First-principles data

[rev-vdW-DF2] a single Ru adatom on bare NiAl(110) (remark: the same calculation in r2SCAN+rVV10 missed its lab check on barriers): hopping diffusion barrier in the easiest direction = 0.581 eV
[r2SCAN] Al,Ta-codoped polar orthorhombic Hf0.5Zr0.5O2 (Pca2₁) with 6.25% Al and 6.25% Ta on the cation sites, stress-free, one Hf14Zr14Al2Ta2O64 SQS, homogeneous ferroelectric reversal, oxygen shifting across the cation planes via the Pbcm phase (remark: not checked against measurements): switching barrier = 158.0 meV per formula unit, energy of the reversed state relative to the start, with the dopants left in place = 2.5 meV per formula unit, spontaneous polarization (half the charge switched along c) = 76.8 μC/cm²
[HSE06] Ge, C–F defect pair (C_Ge–F_i), charge-state-specific ground-state geometry: change in formation energy at a hydrostatic volume change of -1.5% (charge -1, Fermi level at the valence band top) = -143 meV, change in formation energy at a hydrostatic volume change of +1.5% (charge -1, Fermi level at the valence band top) = 136 meV, change in formation energy at -2% biaxial strain in the (001) plane in the most favourable orientation (charge -1, Fermi level at the valence band top) = -364 meV, change in formation energy at +2% biaxial strain in the (001) plane in the most favourable orientation (charge -1, Fermi level at the valence band top) = 33 meV, change in formation energy at -1% strain under uniaxial stress along [110] in the most favourable orientation (charge -1, Fermi level at the valence band top) = -132 meV, change in formation energy at +1% strain under uniaxial stress along [110] in the most favourable orientation (charge -1, Fermi level at the valence band top) = 7 meV
[r²SCAN ΔSCF on r²SCAN+rVV10 geometries] adsorbate-free W (110) facet, C atom (in C6H15NSi; bonded to 3 H and C; one of 3 alike) of reacted SiH3(NiPr2) (split into C6H16NSi (on W) and H (on W)), surface coverage 0.88 nm⁻² (remark: not checked against measurements; other products may be lower; the hole is probably overscreened in this small cell; a charge-transfer final state, so the main line may lie higher): core-level C 1s binding-energy shift (relative to C bonded to 3 H and C in gaseous SiH3(NiPr2), after adding the adsorbate-free surface's work function) = -0.24 eV, final-state (screening) part of the C 1s shift (relative to C bonded to 3 H and C in gaseous SiH3(NiPr2), after adding the adsorbate-free surface's work function) = -1.55 eV
[HISS] interstitial F in amorphous In-Ga-Zn oxide (In:Ga:Zn = 1:1:4), at a site where it rests at charge -1 as a fluoride ion, with F bonded to Zn at 2.04 Å, Zn at 2.26 Å, Zn at 2.43 Å, In at 2.50 Å, Fermi level at the conduction band minimum, against ½F2 (remark: a learned potential made the glass; not checked against measurements; one site in one model): formation energy (charge -1) = -3.89 eV
[PBEsol on HSE06 geometries] tetragonal SrTiO3, vacancy–H defect pair (V_Sr–H_i), charge 0, spin 1/2, about C1 symmetry, nucleus: Sr with 12 O at 2.56 to 2.93 Å, 2.93 Å from the atom with the most spin (remark: this charge is never the stable one; some of the distortion may be the host's own; the isotropic part lacks core polarization): isotropic ⁸⁷Sr hyperfine coupling a = 2.38 MHz, axial ⁸⁷Sr hyperfine coupling b (A∥ = a + 2b) = -0.06 MHz
[r²SCAN+rVV10] fluorinated α-Al2O3(0001), θ(F) = 15.3 nm⁻², ligand transfer F* + Si(CH3)4 → CH3* + SiF(CH3)3, which hands CH3 to a top Al atom (originally bonded to 3 O and 3 F), 1.37 nm² slab cell (remark: not checked against measurements; a surface atom is also pulled from its site): reaction energy (from the separated reactants to the adsorbed products, before desorption) = 1.84 eV
[PBEsol] ZrO2 in the monoclinic P21/c phase, Y substituting on 3.12% of cation sites and F on 1.56% of anion sites, zero external stress, random alloy modelled by one Zr31YO63F SQS (remark: not checked against measurements): computed band gap (counting any defect levels) = 3.63 eV
[harmonic transition-state theory on r²SCAN+rVV10//rev-vdW-DF2] the reaction AlH2(Me-amd)* → AlH2* + Me-amd* on Ni(111), Me-amd: N,N'-dimethylacetamidinate (remark: the same calculation in rev-vdW-DF2 missed its lab check on barriers; a reactant or product has no intact minimum; further bonds break past the saddle): log10 of the forward rate constant in s⁻¹ (200 °C) = 3.4, log10 of the forward rate constant in s⁻¹ (300 °C) = 5.1, log10 of the forward rate constant in s⁻¹ (400 °C) = 6.3, log10 of the reaction probability per collision from the gas (300 °C) = 0.0
[PBEsol] rutile TiO2 with 1 Ga for Ti and 1 Ta for Ti in 16 formula units, lowest arrangement found, stress-free, space group Fmmm (remark: not checked against measurements; its symmetry isn't settled): computed band gap = 1.88 eV
[scalar-relativistic CCSD(T)] free pair of neutral aluminum and titanium atoms, lowest electronic state found, relative to the separated-atom limit (remark: not checked against measurements): interaction energy (1.2 Å apart) = 29.62 eV, interaction energy (1.3 Å apart) = 19.49 eV, interaction energy (1.4 Å apart) = 13.06 eV, interaction energy (1.5 Å apart) = 8.686 eV, interaction energy (1.6 Å apart) = 5.852 eV, interaction energy (1.8 Å apart) = 2.450 eV
[rev-vdW-DF2] formation of SiH3SiH2SiH2* and HCl* from Si3H8* and Cl* on Ni-terminated δ-Ni2Si(100), axes chosen so that b < a < c (remark: this method missed its lab check; an adsorbate has partly split; only an estimate, as no saddle converged): activation barrier from the separately adsorbed reactants = 1.30 eV